Q: What does GGA-PBEsol give for Ag₂ZnPbTe₄ [I4̄2m] (pressurized to 1 GPa)?
A: The density of states within about 0.2 eV of the Fermi level is 0.339 states/eV per atom.